Calculated properties

Q: What does r2SCAN+rVV10 give for CaGeP2S6 [P21]?
A: The calculated direct band gap is 2.79 eV.

Task: estimate the HSE06 result for Na10Ba2O7 [P-3m1].
Answer: calculated direct band gap 3.73 eV

Q: What does HSE06 give for potassium tantalum niobium oxide (K2TaNbO6) [R3m]?
A: The calculated direct band gap is 3.58 eV and the calculated fundamental gap including spin–orbit effects is 3.52 eV.
In experiments on KTa0.5Nb0.5O3 (alloy), the band gap is 3.6 eV.

Q: What does r2SCAN+D4 give for Li4AlH3O2 [P-3m1]?
A: The calculated direct band gap is 4.73 eV.

Task: estimate the HSE06 result for thallium aluminum oxide (TlAlO2) [Pnma].
Answer: calculated direct band gap 3.75 eV

Task: estimate the r2SCAN result for LiBF4 [Cmcm].
Answer: calculated direct band gap 9.91 eV

Task: estimate the HSE06 result for Al2BP3O12 [P1].
Answer: calculated direct band gap 7.74 eV

Q: What does HSE06 give for cesium lead tin fluoride (Cs2PbSnF6) [R3]?
A: The calculated direct band gap is 4.61 eV.

Q: What does HSE06 give for KGe7As8P3 [Pmc21]?
A: The calculated direct band gap is 1.89 eV.

Q: What does HSE06 give for LiIO2F2 [Cmcm]?
A: The calculated direct band gap is 5.89 eV.

Q: What does HSE06 give for In2AsP3O12 [P63]?
A: The calculated direct band gap is 5.53 eV.

Q: What does HSE06 give for copper gallium telluride (CuGaTe2) [P-42c]?
A: The calculated direct band gap is 0.96 eV.
In experiments on CuGaTe2 (chalcopyrite, I-42d), the band gap is 1.24 eV.

Q: What does HSE06 give for ScTeBr [Pmmn]?
A: The calculated direct band gap is 1.36 eV.

Task: estimate the HSE06 result for sodium calcium arsenide (NaCaAs) [Pnma].
Answer: calculated direct band gap 1.79 eV

Q: What does r2SCAN+rVV10 give for K3Ba2Bi3 intermetallic [Fmmm]?
A: The calculated direct band gap is 0.29 eV.

Task: estimate the HSE06 result for strontium osmium hydride (Sr2OsH6) [Fm-3m].
Answer: calculated direct band gap 3.76 eV

Task: estimate the HSE06 result for barium indium molybdenum oxide (Ba3In2MoO9) [P-3m1].
Answer: calculated direct band gap 3.05 eV

Q: What does HSE06 give for CaHBO3 [P21]?
A: The calculated direct band gap is 6.60 eV.

Task: estimate the HSE06 result for copper zinc phosphide (CuZnP) [F-43m].
Answer: calculated direct band gap 1.10 eV

Q: What does r2SCAN give for Na3BO3 [Pnma]?
A: The calculated direct band gap is 3.80 eV.

Task: estimate the HSE06 result for InSbO4 [I41md].
Answer: calculated direct band gap 2.27 eV

Task: estimate the r2SCAN+rVV10 result for cesium copper cadmium telluride (CsCuCd3Te4) [Cm].
Answer: calculated direct band gap 0.96 eV

Task: estimate the HSE06 result for BaPb3S4 [R-3m].
Answer: calculated direct band gap 1.53 eV and calculated fundamental gap including spin–orbit effects 1.06 eV

Task: estimate the HSE06+D3 result for Ga2SiF6 [Fm-3m].
Answer: calculated direct band gap 5.46 eV, mass density 3.54 g/cm3 and energy above the convex hull of competing phases 66 meV per atom

Task: estimate the HSE06 result for cesium potassium thorium phosphide (Cs3K2ThP3) [C2/m].
Answer: calculated direct band gap 1.60 eV

Q: What does HSE06 give for lithium strontium nitride (LiSrN) [R3m]?
A: The calculated direct band gap is 2.49 eV.

Q: What does HSE06 give for radium titanium oxide (Ra2TiO4) [I4/mmm]?
A: The calculated direct band gap is 3.40 eV, the mass density is 8.26 g/cm3 and the energy above the convex hull of competing phases is 79 meV per atom.

Q: What does HSE06 give for KAlAs2O7 [P-1]?
A: The calculated direct band gap is 5.58 eV.

Q: What does HSE06 give for Li2BePCl [P4/nmm]?
A: The calculated direct band gap is 2.20 eV.

Q: What does PBEsol give for lead erbium mercury telluride (Pb4Er4HgTe11) [C2/m] (remark: 4f levels left out)?
A: The calculated direct band gap is 1.21 eV.

Task: estimate the HSE06 result for barium silicide (Ba2Si) [Fm-3m].
Answer: calculated direct band gap 0.39 eV, mass density 3.93 g/cm3 and energy above the convex hull of competing phases 31 meV per atom

Q: What does HSE06 give for calcium cadmium bismuth arsenide (Ca2CdBiAs) [Cmc21]?
A: The calculated direct band gap is 0.86 eV, the mass density is 5.48 g/cm3 and the energy above the convex hull of competing phases is 5 meV per atom.